DFT results

Within HSE, F_O (next to 2 Ru) in Ba₂TiRuO₆ (P4/mmm, No. 123) (1 in 18) is found to have a mean density of states in a window of roughly ±0.4 eV centred on EF of 0.211 states/eV per atom.
Within PET-MAD-S 1.6 (machine-learned potential), Ti₃Nb₃C₂As₂ (Cm, No. 8) is found to have a volume per atom of 14.2 Å³/atom.